Simulation summary

DD-RSH-CAM run on monoclinic ScAl₇N₈ (Cm, No. 8), palladium at an interstitial site (Pdᵢ), chemically ordered alloy finished: dNN(Pd–N) at q = +4 = 1.97 Å, dNN(Pd–N) at q = +2 = 2.14 Å, dNN(Pd–N) at q = +1 = 2.01 Å, dNN(Pd–N) at q = 0 = 1.99 Å, dNN(Pd–N) at q = -2 = 2.14 Å